First-principles data

When Mo-site Ti paired with a neighbouring Te vacancy in free-standing ML 2H-MoTe2 is calculated with r²SCAN+rVV10 (remark: not checked against measurements), the formation energy when neutral (from hcp Ti, bcc Mo and solid Te) is 1.49 eV. We ran rev-vdW-DF2 on tin substituting for tungsten next to one hydrogen adatom in free-standing monolayer 2H-WSe2 (remark: the same atoms are lower as another defect; not checked against measurements) and found that its formation energy when neutral (from α-Sn, H2 gas and bcc W) is 4.46 eV. When the adjacent Hf_Mo–O_S complex in free-standing monolayer 2H-MoS2 is calculated with HSE06 hybrid DFT (remark: not checked against measurements), the formation energy when neutral (from hcp Hf, O2 gas, bcc Mo and α-S) is -1.66 eV. When CH on Se's site in free-standing monolayer PdSe2 (pentagonal) is calculated with rev-vdW-DF2 (remark: not checked against measurements), the formation energy when neutral (from graphite, H2 gas and solid Se) is 2.78 eV.